Relaxed structures from a DFT study of interstitial Ru at the 30° Shockley partial in Si (Fd-3m)

They can include metastable forms and reference structures, such as a clean host or a free molecule. Learned potentials proposed many of the starting structures, and made any amorphous part.

The defect in the dipole's cell (RuSi576, charge -2, net moment 0.2 μB), relaxed in r2SCAN with forces of up to 0.10 eV/Å left:
577
Lattice="20.5541 -18.8822 0.9265 19.5229 18.8822 -0.7957 0 0 15.3992" pbc="T T T"
Si 11.992 9.038 -0.321
Si 27.568 9.82 -0.268
Si 16.5 5.888 -0.152
Si 25.384 6.668 -0.18
Si 25.362 9.017 -0.186
Si 14.239 9.803 -0.194
Si 14.267 12.166 -0.17
Si 16.55 3.532 -0.087
Si 23.227 3.527 -0.077
Si 23.173 5.88 -0.128
Si 18.726 6.667 -0.124
Si 18.707 9.023 -0.137
Si 20.932 9.806 -0.134
Si 20.941 12.163 -0.102
Si 23.161 12.949 -0.13
Si 16.51 12.951 -0.106
Si 23.198 15.306 -0.062
Si 21.018 2.739 -0.049
Si 16.606 15.31 -0.011
Si 18.835 16.105 0.005
Si 12.379 -0.411 0.14
Si 18.913 -0.399 0.079
Si 14.55 0.39 0.066
Si 21.118 0.385 0.058
Si 12.422 -2.779 0.265
Si 25.733 -2.744 0.251
Si 28.092 -6.656 0.398
Si 10.289 -6.037 0.435
Si 10.285 -3.728 0.436
Si 30.329 -3.469 0.428
Si 30.334 -5.844 0.518
Si 8.049 -6.73 0.554
Si 5.881 -2.773 0.672
Si 32.608 -2.717 0.791
Si 5.955 -0.391 0.85
Si 3.792 0.41 0.943
Si 39.571 -0.407 1.08
Si 37.385 0.399 1.132
Si 4.065 2.765 1.163
Si 6.333 3.532 1.244
Si 32.833 -0.375 1.264
Si 6.378 5.897 1.319
Si 33.115 3.614 1.438
Si 33.129 5.949 1.481
Si 8.627 6.652 1.518
Si 30.905 2.866 1.636
Si 28.7 6.708 1.599
Si 28.687 9.047 1.627
Si 10.881 9.837 1.586
Si 9.187 -0.624 1.716
Si 10.95 2.696 1.679
Si 13.135 5.882 1.679
Si 26.5 5.898 1.738
Si 15.36 9.024 1.742
Si 24.255 9.798 1.749
Si 13.173 3.519 1.761
Si 26.543 3.548 1.782
Si 19.842 5.88 1.81
Si 15.369 6.664 1.761
Si 22.06 6.663 1.798
Si 22.038 9.016 1.787
Si 17.593 9.807 1.788
Si 24.256 12.147 1.776
Si 17.611 12.166 1.82
Si 19.842 12.952 1.835
Si 28.826 -0.383 1.93
Si 24.454 0.388 1.946
Si 17.678 2.742 1.86
Si 24.345 2.744 1.851
Si 19.896 3.525 1.865
Si 19.91 15.308 1.919
Si 22.129 16.107 1.894
Si 15.594 -0.4 2.04
Si 22.255 -0.401 1.984
Si 11.246 0.37 2.036
Si 17.799 0.39 2.001
Si 17.971 -16.113 2.099
Si 20.194 -15.317 2.082
Si 20.167 -3.536 2.115
Si 15.721 -2.754 2.126
Si 22.38 -2.754 2.119
Si 20.242 -12.96 2.151
Si 15.82 -12.159 2.204
Si 22.471 -12.176 2.168
Si 15.82 -9.81 2.23
Si 22.489 -9.816 2.196
Si 18.035 -9.027 2.193
Si 24.721 -9.036 2.243
Si 18.013 -6.674 2.18
Si 24.711 -6.673 2.219
Si 13.569 -5.908 2.242
Si 20.229 -5.891 2.169
Si 13.525 -3.554 2.191
Si 26.909 -3.521 2.203
Si 30.894 0.605 2.246
Si 11.386 -9.069 2.347
Si 26.943 -5.885 2.295
Si 9.172 -2.884 2.328
Si 29.144 -2.709 2.283
Si 29.202 -9.848 2.401
Si 11.374 -6.73 2.371
Si 31.456 -6.667 2.47
Si 6.944 -5.957 2.498
Si 6.965 -3.618 2.546
Si 33.703 -5.899 2.663
Si 33.742 -3.529 2.723
Si 7.26 0.366 2.698
Si 36.019 -2.775 2.824
Si 2.729 -0.406 2.866
Si 0.542 0.4 2.92
Si 36.296 -0.417 3.041
Si 34.125 0.376 3.125
Si 7.479 2.708 3.151
Si 34.199 2.759 3.308
Si 32.024 6.717 3.425
Si 9.749 3.436 3.536
Si 29.792 3.71 3.528
Si 9.754 5.827 3.477
Si 29.785 6.02 3.537
Si 11.995 9.027 3.537
Si 11.99 6.648 3.581
Si 27.581 9.81 3.579
Si 14.316 2.736 3.727
Si 27.65 2.766 3.704
Si 16.495 5.879 3.701
Si 23.181 5.883 3.721
Si 18.721 6.663 3.728
Si 25.391 6.678 3.67
Si 18.708 9.02 3.714
Si 25.366 9.026 3.665
Si 14.233 9.816 3.652
Si 20.933 9.806 3.717
Si 14.252 12.187 3.678
Si 20.949 12.163 3.747
Si 16.497 12.955 3.746
Si 23.171 12.951 3.718
Si 27.701 0.397 3.831
Si 21.022 2.742 3.8
Si 16.543 3.523 3.766
Si 23.231 3.529 3.772
Si 16.548 15.316 3.827
Si 23.229 15.309 3.787
Si 18.792 16.106 3.847
Si 18.945 -0.396 3.921
Si 25.523 -0.398 3.908
Si 14.437 0.386 3.948
Si 21.147 0.389 3.902
Si 21.281 -16.113 3.999
Si 16.883 -15.316 4.046
Si 23.521 -15.319 4.024
Si 19.043 -2.751 4.026
Si 12.225 -0.428 4.047
Si 16.916 -12.96 4.111
Si 23.578 -12.959 4.096
Si 19.136 -12.173 4.085
Si 19.145 -9.816 4.114
Si 21.369 -9.032 4.118
Si 21.35 -6.676 4.102
Si 16.899 -5.893 4.105
Si 23.576 -5.896 4.129
Si 16.839 -3.54 4.052
Si 23.523 -3.539 4.059
Si 12.415 -2.775 4.123
Si 25.747 -2.747 4.092
Si 25.82 -12.183 4.161
Si 12.505 -9.835 4.245
Si 25.846 -9.815 4.182
Si 14.71 -9.031 4.165
Si 14.691 -6.682 4.156
Si 28.095 -6.653 4.249
Si 28.086 -9.034 4.298
Si 10.244 -5.915 4.292
Si 10.226 -3.554 4.3
Si 30.344 -3.444 4.277
Si 8.046 -6.726 4.405
Si 30.335 -5.835 4.351
Si 5.929 -2.792 4.517
Si 6.139 -0.429 4.639
Si 32.635 -2.736 4.658
Si 3.934 0.393 4.749
Si 30.935 0.605 4.708
Si 32.991 -0.404 5.029
Si 39.5 -0.407 4.96
Si 37.307 0.393 5.024
Si 4.087 2.758 5.005
Si 6.349 3.523 5.078
Si 6.387 5.891 5.161
Si 33.133 3.606 5.254
Si 33.137 5.945 5.324
Si 30.93 2.861 5.36
Si 8.633 6.651 5.363
Si 10.876 9.847 5.431
Si 10.922 2.681 5.545
Si 13.127 5.868 5.536
Si 28.693 6.726 5.496
Si 28.685 9.06 5.5
Si 13.158 3.501 5.617
Si 26.541 3.544 5.631
Si 26.497 5.897 5.59
Si 15.362 6.659 5.608
Si 22.061 6.664 5.645
Si 15.357 9.021 5.585
Si 22.038 9.016 5.637
Si 17.59 9.804 5.634
Si 24.252 9.801 5.6
Si 24.251 12.147 5.632
Si 28.982 -0.355 5.692
Si 17.682 2.744 5.709
Si 24.342 2.745 5.704
Si 19.898 3.526 5.714
Si 19.844 5.881 5.658
Si 17.612 12.165 5.664
Si 19.843 12.952 5.678
Si 19.902 15.31 5.748
Si 22.13 16.108 5.726
Si 15.626 -0.401 5.847
Si 17.82 0.392 5.825
Si 24.442 0.391 5.83
Si 20.183 -15.319 5.937
Si 22.244 -0.401 5.852
Si 17.955 -16.118 5.957
Si 20.236 -12.961 6.004
Si 22.465 -12.172 6.021
Si 22.488 -9.812 6.047
Si 18.036 -9.027 6.044
Si 18.012 -6.674 6.033
Si 20.228 -5.891 6.021
Si 13.531 -3.557 6.042
Si 20.166 -3.537 5.958
Si 15.726 -2.754 5.971
Si 22.378 -2.754 5.959
Si 11.09 0.349 5.988
Si 15.824 -12.158 6.05
Si 15.821 -9.809 6.08
Si 24.721 -9.031 6.095
Si 24.716 -6.667 6.069
Si 13.574 -5.909 6.085
Si 26.951 -5.874 6.145
Si 26.912 -3.506 6.053
Si 29.152 -2.689 6.12
Si 11.386 -9.067 6.173
Si 11.378 -6.731 6.172
Si 29.203 -9.848 6.251
Si 31.442 -6.652 6.323
Si 9.148 -2.873 6.308
Si 6.939 -5.96 6.355
Si 6.95 -3.623 6.429
Si 33.691 -5.896 6.525
Si 33.725 -3.527 6.613
Si 35.995 -2.768 6.689
Si 2.783 -0.404 6.658
Si 0.589 0.398 6.726
Si 7.095 0.396 6.654
Si 36.164 -0.402 6.935
Si 9.144 -0.621 6.964
Si 33.958 0.412 7.044
Si 7.45 2.726 7.023
Si 34.159 2.777 7.167
Si 9.746 5.834 7.332
Si 32.028 6.715 7.27
Si 9.734 3.446 7.393
Si 29.843 3.558 7.357
Si 29.824 5.913 7.374
Si 11.984 6.655 7.43
Si 11.99 9.036 7.386
Si 27.568 9.822 7.434
Si 27.657 2.765 7.55
Si 16.5 5.888 7.549
Si 25.382 6.674 7.518
Si 25.361 9.021 7.512
Si 14.235 9.807 7.496
Si 14.259 12.172 7.522
Si 27.852 0.418 7.643
Si 14.33 2.736 7.575
Si 16.55 3.532 7.614
Si 23.226 3.53 7.623
Si 23.172 5.882 7.572
Si 18.726 6.668 7.577
Si 18.707 9.025 7.564
Si 20.931 9.807 7.567
Si 20.941 12.164 7.598
Si 16.501 12.953 7.588
Si 23.16 12.95 7.571
Si 23.198 15.306 7.638
Si 25.632 -0.39 7.729
Si 21.018 2.739 7.65
Si 16.568 15.313 7.669
Si 18.808 16.105 7.685
Si 21.29 -16.116 7.842
Si 12.379 -0.411 7.841
Si 18.911 -0.399 7.778
Si 14.549 0.389 7.769
Si 21.116 0.384 7.758
Si 16.86 -15.322 7.9
Si 23.53 -15.322 7.863
Si 23.582 -12.963 7.94
Si 19.129 -12.175 7.937
Si 16.838 -3.538 7.903
Si 23.513 -3.533 7.898
Si 19.046 -2.751 7.876
Si 25.73 -2.743 7.93
Si 16.907 -12.963 7.963
Si 25.824 -12.19 8.006
Si 19.144 -9.818 7.964
Si 25.847 -9.82 8.03
Si 14.706 -9.034 8.015
Si 21.368 -9.032 7.969
Si 14.682 -6.684 8.008
Si 21.354 -6.675 7.951
Si 16.892 -5.892 7.957
Si 23.579 -5.891 7.978
Si 12.423 -2.779 7.968
Si 12.492 -9.821 8.093
Si 28.085 -9.034 8.148
Si 28.088 -6.653 8.104
Si 10.289 -6.035 8.136
Si 10.286 -3.727 8.139
Si 30.308 -3.438 8.129
Si 30.325 -5.828 8.211
Si 8.049 -6.728 8.256
Si 5.881 -2.773 8.373
Si 32.58 -2.719 8.538
Si 5.955 -0.391 8.55
Si 3.791 0.41 8.643
Si 39.553 -0.408 8.77
Si 37.361 0.393 8.829
Si 4.065 2.765 8.864
Si 6.333 3.533 8.944
Si 32.834 -0.38 8.979
Si 6.378 5.898 9.019
Si 33.114 3.605 9.133
Si 33.132 5.942 9.176
Si 8.626 6.655 9.217
Si 30.899 2.884 9.316
Si 28.702 6.712 9.307
Si 28.689 9.05 9.33
Si 10.873 9.858 9.281
Si 9.187 -0.624 9.419
Si 10.95 2.696 9.38
Si 13.135 5.883 9.38
Si 26.501 5.901 9.429
Si 15.357 9.031 9.437
Si 24.255 9.798 9.45
Si 24.349 2.746 9.546
Si 13.173 3.52 9.461
Si 26.546 3.553 9.479
Si 19.843 5.88 9.51
Si 15.368 6.669 9.458
Si 22.061 6.663 9.499
Si 22.038 9.016 9.488
Si 17.59 9.811 9.485
Si 24.255 12.147 9.476
Si 17.607 12.171 9.517
Si 19.838 12.954 9.531
Si 28.837 -0.387 9.641
Si 24.474 0.393 9.639
Si 17.68 2.743 9.561
Si 19.898 3.525 9.566
Si 19.893 15.312 9.604
Si 22.117 16.108 9.586
Si 15.596 -0.4 9.741
Si 22.271 -0.398 9.671
Si 11.247 0.37 9.738
Si 17.801 0.39 9.702
Si 17.962 -16.119 9.798
Si 20.186 -15.321 9.78
Si 20.176 -3.534 9.81
Si 15.725 -2.754 9.828
Si 22.391 -2.752 9.812
Si 20.238 -12.964 9.851
Si 15.82 -12.159 9.904
Si 22.467 -12.179 9.868
Si 15.821 -9.81 9.929
Si 22.486 -9.819 9.896
Si 18.036 -9.026 9.892
Si 24.717 -9.039 9.944
Si 18.016 -6.673 9.878
Si 24.708 -6.677 9.921
Si 13.57 -5.907 9.943
Si 20.232 -5.889 9.868
Si 13.528 -3.554 9.893
Si 26.862 -3.525 9.881
Si 30.905 0.634 9.904
Si 11.388 -9.068 10.048
Si 26.936 -5.886 10.001
Si 9.171 -2.884 10.029
Si 29.069 -2.726 9.959
Si 29.201 -9.845 10.103
Si 11.376 -6.73 10.071
Si 31.438 -6.639 10.186
Si 6.944 -5.958 10.2
Si 6.964 -3.619 10.248
Si 33.699 -5.91 10.359
Si 33.741 -3.553 10.432
Si 7.259 0.367 10.399
Si 36.01 -2.777 10.522
Si 2.719 -0.405 10.561
Si 0.528 0.397 10.615
Si 36.274 -0.42 10.74
Si 34.102 0.37 10.855
Si 7.478 2.709 10.851
Si 34.19 2.753 11.011
Si 32.028 6.711 11.123
Si 9.748 3.438 11.236
Si 29.802 3.698 11.237
Si 9.753 5.83 11.176
Si 29.792 6.007 11.238
Si 11.991 9.039 11.232
Si 11.988 6.658 11.277
Si 27.583 9.806 11.284
Si 14.317 2.737 11.427
Si 27.651 2.773 11.394
Si 16.495 5.883 11.399
Si 23.183 5.88 11.42
Si 18.721 6.665 11.426
Si 25.395 6.671 11.369
Si 18.706 9.023 11.412
Si 25.369 9.021 11.364
Si 14.232 9.818 11.35
Si 20.931 9.808 11.416
Si 14.254 12.186 11.378
Si 20.946 12.165 11.444
Si 16.498 12.959 11.446
Si 23.169 12.951 11.417
Si 27.723 0.42 11.543
Si 21.028 2.741 11.498
Si 16.544 3.526 11.465
Si 23.237 3.527 11.472
Si 16.555 15.32 11.525
Si 23.219 15.309 11.482
Si 18.793 16.107 11.542
Si 18.956 -0.396 11.617
Si 25.544 -0.384 11.603
Si 14.438 0.387 11.648
Si 21.16 0.388 11.596
Si 21.274 -16.116 11.698
Si 16.872 -15.318 11.743
Si 23.516 -15.322 11.722
Si 19.054 -2.75 11.725
Si 12.226 -0.429 11.747
Si 16.915 -12.962 11.811
Si 23.575 -12.963 11.795
Si 19.133 -12.173 11.785
Si 19.145 -9.816 11.813
Si 21.368 -9.032 11.818
Si 21.352 -6.674 11.802
Si 16.902 -5.893 11.805
Si 23.577 -5.893 11.83
Si 16.848 -3.54 11.752
Si 23.527 -3.534 11.759
Si 12.416 -2.775 11.823
Si 25.744 -2.734 11.789
Si 25.816 -12.185 11.861
Si 12.509 -9.84 11.943
Si 25.843 -9.819 11.882
Si 14.712 -9.031 11.864
Si 14.693 -6.682 11.855
Si 30.265 -3.405 11.913
Si 28.079 -9.026 11.995
Si 28.102 -6.648 11.953
Si 10.245 -5.917 11.993
Si 10.226 -3.556 12.001
Si 8.047 -6.729 12.107
Si 30.322 -5.768 12.063
Si 5.921 -2.791 12.214
Si 6.134 -0.429 12.337
Si 30.94 0.581 12.304
Si 32.798 -2.773 12.402
Si 3.927 0.393 12.446
Si 39.491 -0.406 12.659
Si 37.296 0.391 12.724
Si 4.084 2.758 12.703
Si 33.071 -0.423 12.79
Si 6.347 3.524 12.777
Si 6.387 5.893 12.859
Si 33.118 3.598 12.958
Si 33.138 5.935 13.023
Si 30.929 2.794 13.058
Si 8.632 6.658 13.061
Si 10.878 9.866 13.126
Ru 30.942 -1.551 13.178
Si 10.922 2.682 13.244
Si 13.126 5.873 13.232
Si 28.7 6.71 13.201
Si 28.689 9.048 13.202
Si 13.158 3.504 13.315
Si 26.548 3.537 13.333
Si 26.501 5.889 13.291
Si 15.362 6.662 13.308
Si 22.063 6.662 13.344
Si 15.355 9.025 13.285
Si 22.038 9.015 13.335
Si 17.59 9.806 13.334
Si 24.253 9.797 13.298
Si 24.25 12.145 13.33
Si 28.88 -0.364 13.422
Si 17.684 2.744 13.407
Si 24.347 2.742 13.406
Si 19.901 3.526 13.412
Si 19.845 5.881 13.356
Si 17.613 12.165 13.363
Si 19.843 12.953 13.379
Si 19.901 15.312 13.448
Si 22.128 16.108 13.426
Si 15.631 -0.401 13.545
Si 17.826 0.392 13.522
Si 24.448 0.387 13.526
Si 20.176 -15.321 13.636
Si 22.25 -0.4 13.551
Si 17.948 -16.119 13.654
Si 20.233 -12.964 13.703
Si 15.821 -12.158 13.749
Si 22.461 -12.178 13.72
Si 22.482 -9.82 13.747
Si 18.037 -9.026 13.744
Si 18.014 -6.673 13.733
Si 20.23 -5.89 13.721
Si 13.533 -3.558 13.741
Si 20.174 -3.535 13.662
Si 15.729 -2.755 13.669
Si 22.389 -2.753 13.667
Si 11.09 0.35 13.687
Si 15.823 -9.81 13.779
Si 24.713 -9.039 13.793
Si 24.708 -6.68 13.77
Si 13.575 -5.911 13.785
Si 26.937 -5.889 13.844
Si 26.87 -3.524 13.759
Si 29.204 -9.84 13.945
Si 11.387 -9.072 13.872
Si 11.379 -6.735 13.872
Si 29.054 -2.772 13.887
Si 31.448 -6.629 14.013
Si 9.145 -2.874 14.006
Si 6.937 -5.961 14.054
Si 6.945 -3.623 14.126
Si 33.71 -5.906 14.237
Si 33.839 -3.55 14.333
Si 36.06 -2.765 14.42
Si 2.781 -0.404 14.358
Si 0.588 0.398 14.424
Si 7.093 0.396 14.351
Si 9.143 -0.621 14.661
Si 36.177 -0.394 14.656
Si 7.449 2.727 14.721
Si 33.989 0.463 14.759
Si 34.172 2.812 14.876
Si 9.746 5.836 15.028
Si 32.025 6.707 14.968
Si 9.733 3.447 15.091
Si 29.848 3.514 15.055
Si 29.83 5.88 15.078
Si 11.984 6.657 15.127
Si 27.802 0.404 15.342
Si 14.33 2.737 15.272
Si 27.651 2.751 15.261
Si 25.603 -0.395 15.448
Si 21.288 -16.115 15.539
Si 16.871 -15.306 15.602
Si 23.529 -15.322 15.562
Si 23.582 -12.963 15.639
Si 19.134 -12.169 15.637
Si 16.838 -3.539 15.603
Si 23.516 -3.535 15.618
Si 19.046 -2.752 15.576
Si 16.914 -12.953 15.662
Si 25.824 -12.19 15.705
Si 19.147 -9.813 15.665
Si 25.847 -9.821 15.728
Si 14.704 -9.038 15.714
Si 21.369 -9.03 15.669
Si 14.681 -6.687 15.708
Si 21.354 -6.674 15.652
Si 16.891 -5.893 15.656
Si 23.578 -5.893 15.678
Si 12.491 -9.828 15.793
Si 28.085 -9.035 15.846
